Mg2CdSe3 (space group Cc) by HSE06 -> calculated least direct gap 2.83 eV, calculated band gap with spin-orbit coupling 2.70 eV, density 4.05 g/cm³, energy above competing phases 5 meV/atom
CrVO4-type indium(III) phosphate by HSE06 -> calculated least direct gap 4.83 eV